compound, case, theory, remark, defect level (+1/-1) above E_V of a-La2O3 [eV]
H interstitial near the amorphous La2O3/amorphous SiO2 interface, "1.6 Å deep in the a-La2O3 layer measured from interface 2, with bonds to 1 La and 1 O when charged +1, and to 4 La when charged -1", r²SCAN, one site in one model; includes a wider rearrangement of the stack; not converged with the cell's size; its depth differs with its charge; the same calculation in HSE06 missed its lab check, 2.46